Relaxed structures from a DFT study of the aqueous equilibrium [Ge(OH)4] + C6H5NO2 ⇌ [Ge(C6H4NO2)(OH)3(H2O)]; ligand, in any protonation state: picolinate

They can include metastable forms and fragments. Learned potentials proposed many of the starting structures.

A dissolved species (6 C, 1 Ge, 7 H, 1 N and 5 O atoms, singlet), relaxed in B3LYP-D4 in a continuum of water:
20
pbc="F F F"
Ge 0.608 -1.628 -0.622
N 0.14 0.187 0.27
C 0.677 0.678 1.393
C 0.266 1.913 1.894
C -0.716 2.633 1.209
C -1.267 2.104 0.038
C -0.806 0.868 -0.397
C -1.293 0.161 -1.627
O -0.706 -0.997 -1.833
O -2.152 0.62 -2.361
H 1.439 0.072 1.886
H 0.715 2.298 2.81
H -1.052 3.602 1.585
H -2.036 2.629 -0.528
O 0.906 -3.108 -1.648
O 2.293 -1.026 -0.718
O -0.013 -2.396 0.879
H 0.087 -3.582 -1.857
H 0.057 -3.363 0.815
H 2.852 -1.665 -1.189

A dissolved species (6 C, 1 Ge, 9 H, 1 N and 6 O atoms, singlet), relaxed in B3LYP-D4 in a continuum of water:
23
pbc="F F F"
Ge 0.718 1.493 -0.02
N -0.16 -0.32 0.381
C -1.114 -0.549 1.291
C -1.599 -1.84 1.503
C -1.078 -2.895 0.754
C -0.081 -2.637 -0.192
C 0.352 -1.328 -0.348
C 1.413 -0.903 -1.328
O 1.668 0.369 -1.304
O 1.968 -1.708 -2.07
H -1.483 0.313 1.844
H -2.377 -2.003 2.25
H -1.443 -3.913 0.904
H 0.356 -3.429 -0.8
O 2.035 1.243 1.221
O -0.877 1.341 -1.681
O -0.578 2.326 0.954
O 1.269 2.987 -0.909
H 1.832 1.748 2.023
H -0.608 1.894 -2.433
H -1.704 1.739 -1.361
H -0.536 3.281 0.8
H 2.029 2.792 -1.478

A dissolved species (6 C, 1 Ge, 7 H, 1 N and 5 O atoms, singlet), relaxed in B3LYP-D4 in a continuum of water:
20
pbc="F F F"
Ge 0.538 -1.65 -0.587
N 0.064 0.188 0.26
C 0.529 0.674 1.416
C 0.124 1.929 1.871
C -0.774 2.674 1.105
C -1.251 2.15 -0.101
C -0.801 0.894 -0.486
C -1.213 0.189 -1.744
O -0.654 -0.991 -1.893
O -1.994 0.667 -2.55
H 1.228 0.049 1.973
H 0.514 2.309 2.816
H -1.103 3.659 1.443
H -1.953 2.696 -0.731
O 0.698 -3.141 -1.632
O 2.243 -1.08 -0.589
O -0.139 -2.38 0.908
H 1.319 -3.775 -1.241
H -0.185 -3.347 0.824
H 2.809 -1.713 -1.06

A dissolved species (6 C, 1 Ge, 7 H, 1 N and 5 O atoms, singlet), relaxed in B3LYP-D4 in a continuum of water:
20
pbc="F F F"
Ge 0.242 -0.986 -1.511
N 0.093 0.012 0.211
C 0.856 -0.208 1.296
C 0.674 0.546 2.453
C -0.31 1.535 2.478
C -1.096 1.75 1.34
C -0.864 0.967 0.221
C -1.626 1.09 -1.073
O -1.227 0.257 -1.977
O -2.525 1.912 -1.214
H 1.606 -0.992 1.216
H 1.306 0.351 3.32
H -0.468 2.136 3.375
H -1.875 2.51 1.312
O -0.941 -2.294 -1.845
O 1.591 -2 -0.793
O 1.149 -0.212 -2.851
H -0.548 -3.156 -1.635
H 1.911 -2.651 -1.437
H 2.052 -0.568 -2.886

A dissolved species with 12 outer waters (6 C, 1 Ge, 31 H, 1 N and 17 O atoms, singlet), relaxed in B3LYP-D4 in a continuum of water:
56
pbc="F F F"
Ge 1.054 0.593 0.702
N 0.675 2.592 1.166
C 1.401 3.369 1.975
C 1.036 4.698 2.198
C -0.101 5.207 1.569
C -0.853 4.378 0.73
C -0.422 3.069 0.556
C -1.099 2.052 -0.309
O -0.482 0.9 -0.346
O -2.131 2.276 -0.927
H 2.28 2.92 2.439
H 1.643 5.318 2.859
H -0.403 6.243 1.73
H -1.748 4.731 0.218
O 1.093 -1.094 -0.023
O 2.688 1.136 0.196
O 0.711 0.231 2.413
H 2.009 -1.355 -0.27
H 0.735 -0.735 2.643
H 3.199 0.386 -0.193
O -5.327 -2.561 1.454
H -5.649 -2.306 2.333
H -5.225 -3.525 1.505
O -1.124 -4.135 -1.559
H -0.989 -3.83 -0.628
H -0.46 -4.827 -1.697
O -0.738 -2.907 0.879
H -1.56 -2.354 0.895
H -0.049 -2.291 0.524
O -2.924 -0.385 -1.775
H -2.729 0.558 -1.604
H -2.049 -0.771 -2.017
O 3.726 -1.191 -0.831
H 3.801 -1.279 -1.82
H 4.481 -1.664 -0.452
O 3.791 -1.334 -3.525
H 2.863 -1.177 -3.842
H 4.023 -2.217 -3.852
O 1.241 -0.802 -4.317
H 0.983 -1.253 -5.135
H 0.6 -1.12 -3.629
O 0.59 -2.377 3.216
H 0.018 -2.703 2.479
H 0.028 -2.399 4.005
O -2.939 -1.281 0.839
H -3.008 -0.968 -0.097
H -3.787 -1.736 1.043
O 2.675 3.408 -1.429
H 2.398 4.125 -0.841
H 2.705 2.613 -0.85
O -2.11 0.629 2.707
H -1.135 0.54 2.678
H -2.426 -0.019 2.038
O -0.436 -1.549 -2.312
H 0.097 -1.321 -1.513
H -0.641 -2.506 -2.196

A dissolved species with 12 outer waters (6 C, 1 Ge, 33 H, 1 N and 18 O atoms, singlet), relaxed in B3LYP-D4 in a continuum of water:
59
pbc="F F F"
Ge -0.189 -0.091 0.583
N -1.68 -1.363 1.204
C -2.611 -1.095 2.127
C -3.565 -2.051 2.477
C -3.539 -3.299 1.854
C -2.557 -3.564 0.895
C -1.641 -2.564 0.599
C -0.529 -2.715 -0.403
O 0.236 -1.684 -0.509
O -0.393 -3.758 -1.047
H -2.587 -0.108 2.583
H -4.313 -1.808 3.232
H -4.276 -4.062 2.112
H -2.495 -4.524 0.383
O 0.801 -0.735 2.016
O -1.447 0.268 -0.977
O -0.921 1.354 1.457
O 1.156 0.866 -0.227
H 1.57 -0.164 2.162
H -0.983 0.189 -1.868
H -1.821 1.205 -0.983
H -0.802 2.152 0.92
H 1.916 0.311 -0.526
O -2.827 2.548 2.961
H -2.118 2.02 2.517
H -2.422 2.888 3.772
O 2.043 -1.163 -3.443
H 2.581 -0.977 -4.228
H 2.588 -0.873 -2.668
O -2.964 4.324 0.85
H -2.362 5.064 1.022
H -2.922 3.764 1.664
O 2.177 2.9 1.263
H 1.799 2.13 0.763
H 1.607 2.992 2.042
O 0.492 2.854 -1.985
H 0.752 2.129 -1.362
H 0.97 3.642 -1.643
O 1.674 -3.285 1.848
H 2.09 -3.498 2.696
H 1.35 -2.349 1.945
O 3.307 -0.576 -1.112
H 3.419 -1.495 -0.736
H 4.176 -0.151 -1.063
O -2.172 2.772 -1.302
H -2.404 3.341 -0.53
H -1.239 2.988 -1.545
O 1.814 4.889 -0.598
H 2.689 5.155 -0.918
H 1.993 4.235 0.124
O 3.434 -3.12 -0.28
H 2.816 -3.216 0.486
H 2.94 -3.475 -1.057
O 1.951 -3.838 -2.54
H 1.088 -3.839 -2.065
H 1.984 -2.951 -2.962
O -0.258 0.343 -3.34
H 0.569 -0.197 -3.395
H 0.053 1.262 -3.248
